{"formula": "monoclinic ZrO2", "sg": "P21/c", "case": "O self-interstitial (O_i), charge +1, spin 1/2, about C1 symmetry, nucleus: Zr with 8 O at 2.10 to 2.30 Å, 2.19 Å from the atom with the most spin", "xc": "HSE06 hybrid DFT", "remark": "this charge is never the stable one; the isotropic part is numerically unsure by about 3 MHz; the isotropic part lacks core polarization", "zirconium-91 principal hyperfine coupling (smallest in magnitude) [MHz]": 8.63, "zirconium-91 principal hyperfine coupling (intermediate in magnitude) [MHz]": 9.27, "⁹¹Zr hyperfine interaction tensor eigenvalue of greatest magnitude [MHz]": 9.66}
{"formula": "HfZrO4", "sg": "Pc", "case": "Al on Zr's site next to a vacancy of O, polar orthorhombic phase, Hf and Zr in alternate (001) planes, charge +2, spin 1/2, on the O site with 2 Hf and 2 Zr at a mean 2.19 Å, about C1 symmetry, nucleus: Zr with 7 O at 2.04 to 2.51 Å, 2.51 Å from the atom with the most spin", "xc": "HSE06 hybrid DFT", "remark": "the isotropic part is numerically unsure by about 3 MHz; the isotropic part lacks core polarization", "zirconium-91 principal hyperfine coupling (smallest in magnitude) [MHz]": 4.10, "zirconium-91 principal hyperfine coupling (intermediate in magnitude) [MHz]": 4.92, "⁹¹Zr hyperfine interaction tensor eigenvalue of greatest magnitude [MHz]": 5.13}
{"formula": "ZrSiO4", "sg": "I41/amd", "case": "Zr-site vacancy (V_Zr), charge +1, spin 1/2, about C1 symmetry, nucleus: Zr with 8 O at 2.00 to 2.38 Å, 2.38 Å from the atom with the most spin", "xc": "HSE06 hybrid DFT", "remark": "the state is in doubt; the isotropic part is numerically unsure by about 3 MHz; the isotropic part lacks core polarization", "zirconium-91 principal hyperfine coupling (smallest in magnitude) [MHz]": 6.75, "zirconium-91 principal hyperfine coupling (intermediate in magnitude) [MHz]": 7.12, "⁹¹Zr hyperfine interaction tensor eigenvalue of greatest magnitude [MHz]": 7.88}